Li5BiO5 (C2/m) / DFT-r2SCAN / elastic stiffness constant C44 50.0 GPa / elastic stiffness constant C55 40.7 GPa / elastic stiffness constant C66 70.3 GPa / elastic stiffness constant C15 4.8 GPa / elastic stiffness constant C25 14.5 GPa / elastic stiffness constant C35 -12.2 GPa
C4H2CdN2O2 (C2/c) / r2SCAN+rVV10 / elastic stiffness constant C44 18.3 GPa / elastic stiffness constant C55 27.3 GPa / elastic stiffness constant C66 5.5 GPa / elastic stiffness constant C15 -6.0 GPa / elastic stiffness constant C25 -20.8 GPa / elastic stiffness constant C35 -24.3 GPa